Crystal; Method; ΔE vs. initial structure [eV]
Si: the Si(001) surface with 1 B, 1 Cl and 3 H added, and 1 Si removed, structure 5e988c; PBEsol; -0.25
In2O3: In2O3 with 1 N and 2 Sn added, and 2 In removed, in charge state +1, structure 71b413; PBEsol; 1.61